Q: What does DFT-r2SCAN give for Fe2Si (space group P-3m1)?
A: The V/N is 10.5 Å^3/atom.

Q: What does DFT-r2SCAN give for the (151) facet of Ta5B6 (space group #65)?
A: The surface energy is 3.19 J m⁻².